Computed values

Compound	Symmetry	Functional	Electronic DOS at the Fermi energy [per eV per atom]
BaSr₂In₂Sb₄	C2/m	r2SCAN+rVV10	0.084
Ba₆RhPtAu	P3̄1c	r²SCAN	0.57
FeNi₉Ga₂	P4/mmm	r²SCAN	0.46
BaAgBi₂	P4/nmm	r2SCAN+rVV10	0.60
La₄ZnGaN	Cmcm	r²SCAN	0.23
LaFeSiN	P4/nmm	r²SCAN	0.26
LaRhBi3	Pbcm	r2SCAN+rVV10	0.48
LaScAu4Al2	R-3m	r²SCAN	0.49
Ag2ZrSn	P4/mmm	r²SCAN	0.38
ScRh₆P₄	P6̄	r²SCAN	0.39
Sc₃RhIn₂Al₃	P6̄2m	r²SCAN	0.29
Ba2Pd6PtSi	C2/m	r²SCAN	0.26